{"compound": "ordered In0.5Ga0.5S", "space_group": "#187", "method": "PBE+D3", "conduction-band effective mass [m0]": 0.15}
{"compound": "alpha-BeCl2", "space_group": "#72", "method": "DFT (LDA)", "conduction-band effective mass [m0]": 0.57}
{"compound": "Mg2CdIn2SiO8", "space_group": "#8", "system": "+0.8% (001) biaxial strain", "method": "DFT (r2SCAN)", "conduction-band effective mass [m0]": 0.30}
{"compound": "anatase TiO2", "space_group": "#141", "system": "+0.5% (110) biaxial strain", "method": "RPBE", "conduction-band effective mass [m0]": 0.62, "experiment": "unstrained TiO2 (anatase, I41/amd): electron mass 1 m_e (single crystal)"}